DFT results

r2SCAN+rVV10 gives C9H4ClErN2O8 (P-1, no. 2) a hole mass (along a) of 5.2 m_e and a hole mass (at 12° from the normal to the ab plane) of 30 m_e.
r2SCAN+rVV10 gives CeGeI2La (P3m1, no. 156) a hole mass (in the ab plane) of 44 m_e.
r2SCAN meta-GGA gives Li2NNbO2 (C2/c, no. 15) a hole mass (at 2° from [101]) of 0.33 m_e, a hole mass (along b) of 1.6 m_e and a hole mass (at 3° from [10−1]) of 5.7 m_e.
r2SCAN meta-GGA predicts that marcasite-type RuP2 (Pnnm) has a hole mass (along b) of 0.31 m_e, a hole mass (along c) of 0.37 m_e and a hole mass (along a) of 0.38 m_e.
r2SCAN meta-GGA gives B2MgO16S4 (C2/c, no. 15) a hole mass (at 15° from the normal to the ab plane) of 16 m_e and a hole mass (at 15° from a) of 49 m_e.
r2SCAN meta-GGA gives FeSe3U (Cmcm, no. 63) a hole mass (along b) of 2.3 m_e, a hole mass (along c) of 4.3 m_e and a hole mass (along a) of 5.4 m_e.
r2SCAN meta-GGA predicts that Cs2O5Rb4Zn2 (C2/m, no. 12) has a hole mass (along [101]) of 12 m_e, a hole mass (along b) of 14 m_e and a hole mass (at 2° from [10−1]) of 41 m_e.
r2SCAN+rVV10 predicts that Ag2BaSSe3Sn (P1, no. 1) has a hole mass (at 13° from [101]) of 0.30 m_e, a hole mass (at 14° from [011]) of 0.36 m_e and a hole mass (at 4° from [110]) of 0.74 m_e.
r2SCAN+U+rVV10 predicts that Cl6HgSbV (P312, no. 149) has a hole mass (in the ab plane) of 5.2 m_e and a hole mass (along c) of 2.0 m_e.
r2SCAN meta-GGA predicts that H2Nd2SSe (P-3m1, no. 164) has a hole mass (in the ab plane) of 0.23 m_e and a hole mass (along c) of 7.0 m_e.
r2SCAN+rVV10 gives AsBrO (C2, no. 5) a hole mass (along [10−1]) of 0.56 m_e, a hole mass (along b) of 1.3 m_e and a hole mass (at 26° from the normal to the ab plane) of 8.7 m_e.
r2SCAN meta-GGA gives LiAuCm4O8 (Cmmm) a hole mass (along a) of 1.8 m_e and a hole mass (along c) of 1.8 m_e.
r2SCAN meta-GGA predicts that Cd4F10Zn (R-3m, no. 166) has a hole mass (in the ab plane) of 6.6 m_e.
r2SCAN meta-GGA gives BaF6HgZn (P312, no. 149) a hole mass (in the ab plane) of 8.4 m_e and a hole mass (along c) of 34 m_e.
r2SCAN+rVV10 gives Tl3Re2OBr10 (I4/mmm) a hole mass (in the ab plane) of 6.7 m_e and a hole mass (along c) of 1.2 m_e.
r2SCAN+rVV10 predicts that C16H12CdN10S2 (P-1, no. 2) has a hole mass (along a) of 5.6 m_e and a hole mass (at 18° from the normal to the ab plane) of 23 m_e.